[RPBE] ruthenium cluster containing 6 atoms, supported on copper(111), adsorption only, no surface reaction (remark: the same calculation in r2SCAN+rVV10 missed its lab check; its magnetic state differs between methods): energy of the heaped or upright form less the flat-lying form = 0.85 eV
[r2SCAN] monoclinic Ga2O3, C substituting for O, charge 0, at a 3-fold site of O, Cs symmetry, atom: the defect's C, with 1 O and 3 Ga as neighbours: Einstein frequency along the stiffest axis (all other atoms fixed) = 791 cm⁻¹, middle principal Einstein frequency of the atom with the rest of the lattice held fixed = 755 cm⁻¹, lowest principal Einstein frequency of the atom with the rest of the lattice held fixed = 565 cm⁻¹
[r²SCAN+rVV10] Zr(NMe2)4 adsorbed on chlorinated monoclinic HfO2(-111), with 2.3 terminal Cl and 6.9 bridging Cl per nm², coverage 0.76 per nm², intact (remark: not checked against measurements): adsorption energy, defined as E(adsorbate/surface) − E(surface) − E(free adsorbate) = -0.76 eV
[PBEsol] single In adatom on α-cristobalite SiO2(101) with 4.9 single silanols per nm², adsorption only, no surface reaction (remark: the same calculation in r2SCAN+rVV10 missed its lab check): adatom adsorption energy vs. free atom, sign chosen so that positive means bound = 0.60 eV
[rev-vdW-DF2//PBE0-D3(BJ)] gas-phase reaction CH3N(CH3)CHCH2 → CH3N(CH2)CHCH2 + H (remark: not checked against measurements): reaction enthalpy at 298 K = 366.3 kJ mol⁻¹
[r2SCAN] amorphous 2:1:1 indium-gallium-zinc oxide, Ga atom (bonded to 5 O; 3.37 Å from the defect) at an O vacancy holding one H (charge -1; as H on metal; the missing O was bonded to 1 Ga and 2 Zn; nearest metals Zn at 1.6 Å, Ga at 1.6 Å, Zn at 2.2 Å, Zn at 2.6 Å and In at 3.3 Å) (remark: not checked against measurements; a learned potential made the glass; the structure isn't a minimum in HSE06; it may ionize in a larger cell; metals trap two of the electrons, and in HSE06 such forms are almost never as stable as charge +1; without the cell's charged background, about 0.2 eV higher per unit of positive charge; with the core hole its sign may differ): initial-state Ga 1s core-level binding energy shift relative to the Ga average in the defect-free film = -0.42 eV, change in the atom's initial-state Ga 1s binding energy on introducing the defect = -0.03 eV
[LDA] Si-doped wurtzite Al0.75Sc0.25N with Si on 12.5% of cation sites and charge-compensating vacancies on 4.17% of cation sites, fully relaxed, single Al28Sc12Si6N48 SQS, single domain (remark: not checked against measurements): stress-form piezoelectric constant (e33) = 2.46 C/m2, stress-form piezoelectric constant (e31) = -0.60 C/m2, stress-form piezoelectric constant (e15) = -0.27 C/m2, e31,f = -1.86 C/m2
[ωB97M-V/SMD//B3LYP-D4] second intermediate in the aqueous cleavage of the Si-O bond of Si(OH)3-OAl(OH)3⁻ (a cluster model of a silicate of Al) by water (helped by H3PO4), 3 further explicit waters, etchant at 1 mol/L, associative path; at this point: adduct: bond order (Wiberg) of the Si–O linkage to the departing fragment = 0.42, intrinsic atomic orbital (IAO) charge on the Si center = 1.88 e, intrinsic atomic orbital (IAO) charge of the departing oxygen = -0.88 e
[ωB97X-D3(BJ)] gaseous TiCpCl⁻, quartet, anion of: chloro(cyclopentadienyl)titanium (remark: a ground state's spin is unsure): distance from central Ti to ligand C = 2.352 Å, R_Ti–Cl = 2.378 Å, θ(Cl-Ti-Cp) = 179 degrees
[r²SCAN-D4//ωB97X-D3(BJ)] BFBr2 → BFBr + Br (gas phase) (remark: not checked against measurements): 0 K bond dissociation energy = 4.22 eV
[HSE06+rVV10 on r²SCAN+rVV10 geometries] one W atom on free-standing pristine monolayer 1H-WSe2, at 6% biaxial tension (remark: the same calculation in r2SCAN+rVV10 missed its lab check): E_ads at the most favorable site, referenced to the isolated atom, positive for binding = 6.81 eV, transition-state energy relative to the isolated atom, for passage through the sheet = -3.06 eV
[ωB97X-D3(BJ)] saddle point for the gas-phase SiHCl3 + SiH3N(CH3)2 → SiCl3N(CH3)2 + SiH4 ligand-exchange reaction, along the singlet reaction coordinate: absolute value of the imaginary frequency = 313 cm⁻¹, interatomic distance of the additional Si···Si contact between the reactants = 2.78 Å, Mayer BO of the additional intermolecular Si-Si bond between the reactants = 0.19, q_Hirshfeld (first reactant fragment) = -0.12 e
[RPBE on rescaled r²SCAN geometries] Ta2AlC (space group P63/mmc), H trapped at a vacancy of Al, H next to 3 Ta (remark: not checked against measurements): vacancy trapping energy of interstitial hydrogen neglecting zero-point energy (positive when trapping is favorable) = 1.20 eV, trapping energy of interstitial hydrogen at the vacancy (positive if trapping is favourable, including r2SCAN zero-point energy) = 1.15 eV
[rev-vdW-DF2//r²SCAN+rVV10] WCl5 on a hydroxylated hexagonal La2O3(0001) slab with 10.0 surface OH per nm², molecular adsorption, coverage 0.83 nm⁻² (remark: not checked against measurements; one of several forms of this termination; the surface is metastable, as it has a lower form; a bond of the surface opens): adsorption energy, defined as E(adsorbate/surface) − E(surface) − E(free adsorbate) = -4.11 eV
[ωB97X-D3(BJ)] transition state of the gas-phase reaction Ru(C2H5)Cp(CO)2 + cyclo[CH2SiH2CH2SiH2] → Ru(CH2SiH2CH2SiH2CH2CH3)Cp(CO)2, singlet path, step 1 of 2; second reactant: a molecular model of a carbosilane ring of two Si; surface modeled: a low-k organosilicate: absolute value of the imaginary frequency = 104 cm⁻¹, additional inter-reactant Ru–Si bond distance = 2.72 Å, Mayer bond order (MBO) of the additional Ru–Si bond linking the reactants = 0.30, q_Hirshfeld (first reactant fragment) = -0.03 e
[r²SCAN+rVV10] a shorted capacitor of polar (Pca21) Hf0.5Zr0.5O2 (111) between Mo(111) electrodes, 6 cation planes thick, ordered alloy, bcc Mo strained to fit the film, abrupt single-domain model, polarization counted from cubic fluorite (remark: not checked against measurements; the electrode is strained by up to 7.2%): Ez in the film (+z along the out-of-plane polarization) = 2.1 MV/cm
[rev-vdW-DF2] Rh(C2H4)2 adsorbed on Si-terminated MnP-type RhSi(011) (axes b < a < c): minimum adsorbate–surface Rh–Si distance = 2.31 Å, nearest-neighbor distance from adsorbate Rh to surface Rh = 2.75 Å, maximum Rh–C bond distance in the adsorbate = 2.25 Å, longest C-C bond length in the adsorbate = 1.40 Å
[LAK on r²SCAN geometries] amorphous 3:1:2 indium-gallium-zinc oxide, In atom (bonded to 4 O; 3.97 Å from the defect) at interstitial H (charge -1; as H on metal; nearest metals Zn at 1.8 Å, In at 1.8 Å, Ga at 2.3 Å, Zn at 2.6 Å and In at 3.5 Å) (remark: such values missed their lab check, which had only other elements; a learned potential made the glass; usually not the lowest form at this charge): ¹¹⁵In C_Q = -353 MHz
[HSE06] 4H-CSi, F substituting for C, lowest-energy configuration for each charge state (remark: not checked against measurements): relaxation volume of the defect with charge +3, electron chemical potential at the VBM = 4.8 Å3, relaxation volume at charge +3, Fermi level at the bottom of the conduction band = 5.8 Å3, gradient of formation energy against tensile biaxial strain, (001) plane, charge +3, p-type limit (EF at VBM) = -228 meV/%, minimum ∂E_form/∂ε over orientations, uniaxial tension along [100] with lateral relaxation, charge state +3, Fermi level at Ev = -103 meV/%, max ∂E_form/∂ε for [100] uniaxial stress, tension positive, maximum taken over orientations, charge state q = +3, εF = VBM = -84 meV/%
[DLPNO-CCSD(T)/CBS//B3LYP-D4 plus ωB97M-V/SMD solvation] hydrolytic cleavage of the B–F bond of [B(OH)F2–F]⁻ by aqueous acid (H3O⁺), 3 extra explicit H2O, [etchant] = 1 M, dissociative mechanism (remark: this method missed its lab check; the change with temperature is unreliable; rough, as its top isn't a saddle): log10 of the per-bond transition state theory rate in s⁻¹ at 80 °C in 1 M etchant = 0.7, log10 of the per-bond transition state theory rate in s⁻¹ at 160 °C in 1 M etchant = 1.3
[transition-state theory on rev-vdW-DF2//r²SCAN+rVV10] pristine TiN(100), reaction WF6 → WF5* + F* at a full inhibitor layer of acetylacetone (enol) (bound by Hacac → C5H7O2* + ½ H2; 3.4 per nm²), 1.78 nm² slab cell, gas phase at 10 Pa (remark: not checked against measurements; each molecule is taken to wait as the bound ion; its electronic state is in doubt; the adsorbed precursor is ionized, so this holds only at about one per cell; with estimated vibrations): Arrhenius activation energy for reaction from the adsorbed state (400 °C) = 2.44 eV, decadic logarithm of the rate coefficient in s⁻¹ for reaction out of the adsorbed state at 400 °C = -7.4, log10 of the one-way (forward) rate per site in s⁻¹ at 400 °C, with no reverse reaction = -12.2
[r2SCAN] F-43m InP containing 6.1×10²⁰ cm⁻³ of C_P defects (3.12% of P sites), neutral dopants in a periodic supercell, undoped r2SCAN+rVV10 lattice parameters (remark: the same calculation in HSE06 missed its lab check): SOC correction to m*_opt for the undoped host with rigid bands filled to the same hole density = 7 %
[r²SCAN+rVV10//rev-vdW-DF2] an adlayer of (CH3)3CN on Si-terminated Mo5Si3(110), 1.68 nm² cell (remark: not checked against measurements; the surface itself rearranges; at best metastable in rev-vdW-DF2; a forced packing, past saturation): coverage-dependent average formation energy per adsorbate, θ = 5.4 nm⁻², relative to CH4, NH3 and H2 in the gas phase = 3.84 eV
[RPBE-D3//r²SCAN+rVV10] HCHO on mono-H-terminated Si(100)-(2×1), both dimer atoms carrying one H each, coverage 0.85 per nm², reacted: CH3O (with H from the surface, on Si) (remark: not checked against measurements; other products may be lower): reactive adsorption energy from the gas (negative if exothermic) = -1.72 eV